Computed values

With LDA, we obtain for a Pb_In center (site 3 of 3) in InAlP2 (space group Pm, monoclinic) (substituted fraction x = 1/6) (remark: doubtful) a net μ_spin per cell of 0.003 Bohr magnetons and a maximum local spin moment of 0.000 Bohr magnetons. With PBEsol, we obtain for a S_O center in Ni2SiO4 spinel (substituted fraction x = 1/16) a net μ_spin per cell of 15.95 Bohr magnetons and a maximum local spin moment of 1.583 Bohr magnetons. With r2SCAN, we obtain for a neutral Vac_Sn center in HfSn2SiO8 (space group Immm, orthorhombic) (24-site supercell) a net μ_spin per cell of 3.998 Bohr magnetons and a maximum local spin moment of 0.501 Bohr magnetons. Calculations on a neutral Vac_Na center in NaAcFeH6 (space group P3m1, trigonal) (54-site supercell) with PBEsol yield a net μ_spin per cell of 1 Bohr magnetons and a maximum local spin moment of 0.188 Bohr magnetons.